Simulation summary

At the HSE06 level, a Be-for-B substitution paired with a Be-for-B substitution in h-boron nitride (at the measured lattice, charge +1, spin 3/2, about C1 symmetry, nucleus: B with 3 N at 1.42 to 1.45 Å, 3.12 Å from the atom with the most spin) shows a boron-11 quadrupole coupling constant (QCC) of 3.68 MHz, a nuclear quadrupole coupling asymmetry η of 0.12, a Voronoi spin population of the atom of -0.027 electrons, a s contribution to the site's PAW-sphere spin magnetisation of -0.006 electrons and a p-orbital spin population in the atom's PAW sphere of -0.029 electrons.